Computed values

Crystal	Space group	System	Method	Remark	Result
o-HfO₂	Pca2₁, orthorhombic	Si–N complex (Si_Hf–N_O), charge 0, spin 1/2, on the O site with 3 Hf at a mean 2.10 Å, about C1 symmetry, nucleus: Hf with 6 O at 2.11 to 2.29 Å and 1 N at 2.29 Å, 2.29 Å from the atom with the most spin	DD-PBE0 on HSE06 geometries	this charge is never the stable one; the electron may be partly the host's own	atomic spin population (Voronoi partitioning) -0.007 electrons
3C-SiC	-	vacancy–P complex (V_C–P_Si), 3C polytype, charge +2, spin 1/2, about C3v symmetry, nucleus: P with 3 C at 1.82 Å, part of the defect and with the most spin	DD-PBE0 on HSE06 geometries	-	atomic spin population (Voronoi partitioning) 0.328 electrons
hafnon (HfSiO₄)	-	H–Si complex (Hᵢ–Si_Hf), charge 0, spin 1/2, about C1 symmetry, nucleus: Si with 3 O at 1.68 to 1.74 Å, part of the defect and with the most spin	r2SCAN on HSE06 geometries	this charge is never the stable one	atomic spin population (Voronoi partitioning) 0.560 electrons
m-ZrO₂	-	Y–Cl complex (Y_Zr–Cl_O), charge -1, spin 1/2, on the O site with 3 Zr at a mean 2.09 Å, about C1 symmetry, nucleus: Zr with 6 O at 2.09 to 2.29 Å and 1 Cl at 2.46 Å, with the most spin	PBEsol on HSE06 geometries	-	atomic spin population (Voronoi partitioning) 0.305 electrons
hexagonal La₂O₃	P3̄m1, trigonal	Sn incorporated on the La sublattice, charge 0, spin 1/2, about C3v symmetry, nucleus: Sn with 4 O at 2.09 to 2.10 Å, part of the defect and with the most spin	r2SCAN on HSE06 geometries	this charge is never the stable one	atomic spin population (Voronoi partitioning) 0.432 electrons
HfZrO₄	Pc, monoclinic	Ta–La complex (Ta_Hf–La_Hf), polar orthorhombic phase, Hf and Zr in alternate (001) planes, charge -1, spin 1/2, about C1 symmetry, nucleus: La with 8 O at 2.22 to 2.96 Å, part of the defect, 3.79 Å from the atom with the most spin	DFT-HSE06	-	atomic spin population (Voronoi partitioning) 0.005 electrons; integrated d spin density inside the atomic PAW sphere 0.002 electrons; f-orbital spin population in the atom's PAW sphere 0.002 electrons
diamond cubic Si	-	S–Au complex (S_Si–Au_Si), charge +1, spin 1, about C3v symmetry, nucleus: Si with 4 Si at 2.33 to 2.36 Å, 3.81 Å from the atom with the most spin, mean of 3 alike	DD-PBE0 on HSE06 geometries	the ground state is unsure	atomic spin population (Voronoi partitioning) 0.008 electrons